| Formula | Space group | Theory | Conduction-band effective mass [m₀] |
|---|---|---|---|
| B5N4Sb | I-4 | GFN1-xTB (tight binding) | 1.87 |
| SrBeAsH | P3m1 | HLE16 | 0.64 |
| BaCaZnBi2 | Cmc21 | AK13 | 0.32 |
| MgZnGeO4 | Imma | AK13 | 0.36 |
| CsNaMgO2 | C2/c | r²SCAN-L | 0.36 |
| ordered Zn0.25Cd0.75Te | P3m1 | r²SCAN | 0.10 |
| SrPbBr3Cl | Pmm2 | r²SCAN+rVV10 | 0.42 |
| TiSiO4 (titanium orthosilicate) | Pnc2 | rMS-RPBEl | 2.33 |